Simulation summary

[DFT-r2SCAN] tetragonal Sc5Te (space group P4/mmm): log-log slope of magnetic moment versus volume = 3.37, bulk modulus = 63.3 GPa
[DFT-r2SCAN] tetragonal FeCoPt2 (space group P4/mmm): log-log slope of magnetic moment versus volume = 0.42, bulk modulus = 221 GPa
[DFT-r2SCAN] orthorhombic Sc3CuS (space group Cmcm): log-log slope of magnetic moment versus volume = 1.35, bulk modulus = 86.1 GPa
[DFT-r2SCAN] orthorhombic LaMn2GeC (space group Cmcm): log-log slope of magnetic moment versus volume = 0.99, bulk modulus = 86.9 GPa